Simulation summary

DFT-r2SCAN gives WFeB4 in P-6m2 a formation energy of -0.18 eV/atom.
DFT-r2SCAN gives Ti4AgGa5 in P4/mmm an electrons per atom (filled shells, Ti 3d) of 3.0, a band centre from the Fermi level (filled shells, Ti 3d) of -1.52 eV, an electrons per atom (filled shells, Ag 4d) of 9.7, a band centre from the Fermi level (filled shells, Ag 4d) of -5.60 eV, an electrons per atom (filled shells, Ga 4s) of 1.1 and a band centre from the Fermi level (filled shells, Ga 4s) of -7.02 eV.